Calculated properties

formula  space group  system  functional  remark  result
K2TiTeO6  Fm-3m  -  DFT-PBEsol  -  softest optical mode frequency at q = 0 (negative if unstable) 156.0 1/cm; average high-frequency dielectric constant 5.450; threshold energy for strong absorption (10 per micrometer) 2.829 eV; power reflection coefficient at 589 nm 20.34 %; refractive index at 589 nm 2.643; imaginary part of the refractive index at 589 nm 0.003
SrCuSn  P4/nmm  -  PET-OMat-S (machine-learned potential)  -  softest optical mode frequency at q = 0 (negative if unstable) 30.21 1/cm
ZnRuGa  Pmmm  in the MgRuGa lattice  DFT-PBEsol  -  softest optical mode frequency at q = 0 (negative if unstable) 93.21 1/cm; EPC constant λ 0.268; electronic mean free path at T = 300 K 11.89 nm
CoPt3O6  Cmmm  at 8 GPa  SevenNet-0 (machine-learned potential)  not the ground state  softest optical mode frequency at q = 0 (negative if unstable) 74.71 1/cm
AgAlTe2  I-42d  -  DFT-r2SCAN  -  softest optical mode frequency at q = 0 (negative if unstable) 31.83 1/cm
tetragonal SrTiO3  I4/mcm  -  DFT-HSE06  doubtful: two programs disagree under PBEsol  softest optical mode frequency at q = 0 (negative if unstable) -104.0 1/cm
PbSi3CGe3  Pmm2  -  DFT-r2SCAN  -  softest optical mode frequency at q = 0 (negative if unstable) 80.76 1/cm
LaNb2Ru3  P4/mmm  ε_biax = +0.8% in the (100) plane  SevenNet-0 (machine-learned potential)  -  softest optical mode frequency at q = 0 (negative if unstable) 41.43 1/cm
BaSi4O9  C2  -  MACE-MPA-0 (machine-learned potential)  -  softest optical mode frequency at q = 0 (negative if unstable) 39.52 1/cm
AgCd2AlTe4  I-42m  ε_biax = +1.5% in the (001) plane  DFT-HSE06  -  softest optical mode frequency at q = 0 (negative if unstable) 35.87 1/cm
KLiPdCl6  P312  ε_biax = -2.4% in the (11-20) plane  r2SCAN+D3(BJ)  -  softest optical mode frequency at q = 0 (negative if unstable) 42.37 1/cm; average high-frequency dielectric constant 3.501; directionally averaged long-wavelength refractive index 1.871
HgIn4As4Se  R3m  -  DFT-PBEsol  -  softest optical mode frequency at q = 0 (negative if unstable) 21.80 1/cm
Nb2MoZn  P4/mmm  under uniaxial strain of -0.75% in the [110] direction  PET-OMat-S (machine-learned potential)  -  softest optical mode frequency at q = 0 (negative if unstable) 123.3 1/cm
Pt3Al  Pm-3m  under biaxial strain of +1.6% in the (110) plane, other dimensions fixed  MEAM (force field)  -  softest optical mode frequency at q = 0 (negative if unstable) 117.0 1/cm
MnCo2Zn4  R-3m  -  DFT-PBEsol  doubtful: the cells may differ in a second way, such as a distortion that only some of them made, so their differences needn't come from the stated change  softest optical mode frequency at q = 0 (negative if unstable) 107.7 1/cm
B2 MnPd  Pm-3m  under biaxial strain of +2% in the (110) plane, other dimensions fixed  PET-OMat-S (machine-learned potential)  not the ground state  softest optical mode frequency at q = 0 (negative if unstable) 168.1 1/cm
Sb2O2Te  I4/mmm  -  DFT-r2SCAN  -  softest optical mode frequency at q = 0 (negative if unstable) -113.7 1/cm
RbNa2H3  Immm  +1.5% uniaxial strain along [001]  DFT-r2SCAN  -  softest optical mode frequency at q = 0 (negative if unstable) 74.78 1/cm
ScNbO4  C2/m  +2.4% biaxial strain in the (001) plane, other dimensions held  DFT-HSE06  -  softest optical mode frequency at q = 0 (negative if unstable) -33.11 1/cm
ordered Ga1.5Al0.5NP  Cm  -  DFT-r2SCAN  -  softest optical mode frequency at q = 0 (negative if unstable) 88.26 1/cm
K2YbCl4  I4/mmm  -  DFT-PBEsol  -  softest optical mode frequency at q = 0 (negative if unstable) -43.94 1/cm
Li2MgPbSe3S  P1  -  PET-OMAD-S (machine-learned potential)  -  softest optical mode frequency at q = 0 (negative if unstable) 58.38 1/cm
Al2CS  P-4m2  -  MACE-MPA-0 (machine-learned potential)  -  softest optical mode frequency at q = 0 (negative if unstable) 193.7 1/cm
VPd  Pmma  -  DFT-PBEsol  -  softest optical mode frequency at q = 0 (negative if unstable) 83.53 1/cm
L12 ZrRh3  Pm-3m  ε_biax = +2.4% in the (111) plane  HSE03  -  softest optical mode frequency at q = 0 (negative if unstable) 142.9 1/cm
InAlGa2TeSe3  Cm  +0.8% biaxial strain in the (100) plane  r2SCAN+D3(BJ)  -  softest optical mode frequency at q = 0 (negative if unstable) 48.67 1/cm
NiSi2  Fm-3m  shear strain of +6.75% between the [110] and [001] directions  GFN1-xTB (tight binding)  -  softest optical mode frequency at q = 0 (negative if unstable) 146.3 1/cm
AuGaTe2  P1  under biaxial strain of +1% in the (001) plane, other dimensions fixed  PET-OMat-S+D3(BJ) (machine-learned potential)  -  softest optical mode frequency at q = 0 (negative if unstable) 26.85 1/cm
CdI2-type GeI2  P-3m1  ε_biax = +0.75% in the (0001) plane  rVV10  -  softest optical mode frequency at q = 0 (negative if unstable) 58.58 1/cm
TaNiSi  F-43m  at 20 GPa  vdW-DF3-opt1  -  softest optical mode frequency at q = 0 (negative if unstable) 274.2 1/cm
ordered Cd0.5Hg0.5S0.5Se0.5  Pmm2  -  DFT-PBEsol  -  softest optical mode frequency at q = 0 (negative if unstable) 29.48 1/cm; κl,avg (300 K) 1.686 W/(m·K); mean κ_lat of the monoisotopic crystal at T = 300 K 1.703 W/(m·K)
Hf2NbCN  R3m  -  PET-MAD-S 1.6 (machine-learned potential)  -  softest optical mode frequency at q = 0 (negative if unstable) 90.79 1/cm